Heusler Co2MnSi in Fm-3m | r²SCAN | density of states within about 0.4 eV of the Fermi level 0.303 states/eV per atom | spin polarisation near the Fermi level 86.08 % | largest spin moment on one atom 3.149 μB [expt.: ordered moment = 3.6 μB (L21, for Mn)]